HfMg2O4 [Pbam, #55]; r2SCAN meta-GGA; E_form -3.23 eV per atom
Zr2TiSb [P4/mmm]; HSE06 hybrid DFT; calculated energy band gap 0.00 eV
galena (PbS), uniaxial [110] strain of -0.5%; r2SCAN meta-GGA; wavenumber of the lowest-lying optical phonon at the Brillouin zone centre (negative if imaginary) 39.97 1/cm
Sn2Al3PtY3 [P-62m, #189]; r2SCAN meta-GGA; N(E) within ~0.2 eV of E_F 0.461 states/eV per atom